First-principles data

Formula; System; Functional; Remark; Nuclear quadrupole coupling constant C_Q of ¹⁷O [MHz]
low-density amorphous structure of InGaZnO4 at 5.53 grams per cubic centimetre; "O atom (bonded to 3 Ga; 3.86 Å from the defect) at interstitial H (charge +1; as a hydroxyl; nearest metals In at 2.6 Å, Ga at 2.6 Å, In at 3.0 Å, Ga at 3.0 Å and Zn at 3.5 Å)"; HSE06 on r2SCAN geometries; "such values missed their lab check; a learned potential made the glass; includes a lasting rearrangement of the glass"; 4.94
amorphous indium gallium zinc oxide with an atomic ratio of In:Ga:Zn = 1:2:1; "O atom (bonded to 1 In and 2 Ga; 3.70 Å from the defect) at an O vacancy holding one H (charge +1; as H on metal; the missing O was bonded to 3 Ga; nearest metals Ga at 1.7 Å, Ga at 2.7 Å, Zn at 3.2 Å, Ga at 3.3 Å and Zn at 3.5 Å)"; LAK on r2SCAN geometries; "such values missed their lab check; a learned potential made the glass"; 5.44